Calculated properties

We ran r2SCAN meta-GGA on the (1 0 1) surface of Ga6Sr (P4/nbm, #125) (4.8-Å-thick slab) (remark: doubtful: the cells may differ in a second way, such as a distortion that only some of them made, so their differences needn't come from the stated change) and found that its vacuum work function is 3.3 eV. When the (0 1 0) surface of Pb2RuKO6 (P21/c, #14) (12.5-Å-thick slab) is calculated with r2SCAN meta-GGA (remark: doubtful), the vacuum work function is 5.0 eV. When the (1 1 0) surface of PdBi2 (Fm-3m, #225) (14.3-Å-thick slab) is calculated with r2SCAN meta-GGA, the vacuum work function is 4.3 eV. We ran HSE06 hybrid DFT on the (1 0 0) surface of Sn2InPd3 (Cmcm, #63) (12.2-Å-thick slab) and found that its vacuum work function is 4.5 eV. When the (1 1 0) surface of In2Au5 (C2/c, #15) (9.6-Å-thick slab) is calculated with mBEEF (remark: doubtful: the cells may differ in a second way, such as a distortion that only some of them made, so their differences needn't come from the stated change), the vacuum work function is 4.8 eV. We ran HSE12s on the (0 0 1) surface of Au8V (I4/mmm, #139) (6.0-Å-thick slab) (remark: not the ground state; doubtful) and found that its vacuum work function is 4.7 eV. We ran HSE06 hybrid DFT on the (10-10) surface of In2AuNi (P-3m1, #164) (10.8-Å-thick slab) and found that its vacuum work function is 3.9 eV. When the (11-20) surface of Ni2FeMn (R3m, #160) (4.9-Å-thick slab) is calculated with HSE06 hybrid DFT (remark: doubtful: the result may owe much to the strain of another method's geometry), the vacuum work function is 4.0 eV. We ran rVV10 on a 2D sheet of Sn3TaS2Se6 (P2/m, #10) (1 ML) (remark: doubtful) and found that its vacuum work function is 5.6 eV. When the (1 0 0) surface of Cu3TiHf (P4/nmm, #129) (9.5-Å-thick slab) is calculated with mBEEF, the vacuum work function is 3.9 eV. We ran DFT-LDA on neutral S on the P site in a sheet of AuPS2 (calculated in a cell of 32 atoms) (remark: doubtful) and found that its vacuum work function is 5.3 eV. We ran r2SCAN meta-GGA on the (001) surface of BaPd4Ge4 (I4/m) (9.5 Å film) and found that its vacuum work function is 4.6 eV. When the (0 0 1) surface of Y3Se2S2 (C2/m, #12) (20.4-Å-thick slab) is calculated with BEEF-vdW, the vacuum work function is 4.0 eV. We ran vdW-DF3-opt2 on the (010) surface of Sc2TiRu3Si3 (Amm2) (5.8 Å film) and found that its vacuum work function is 4.1 eV. We ran r²SCAN+rVV10 on the (10-10) surface of Cu2Ni (P-3m1, #164) (10.8-Å-thick slab) and found that its vacuum work function is 4.8 eV. When the (1 1 0) surface of Mn3Ta2Hf (P4/mmm, #123) (8.6-Å-thick slab) is calculated with DFT (PBEsol), the vacuum work function is 4.7 eV.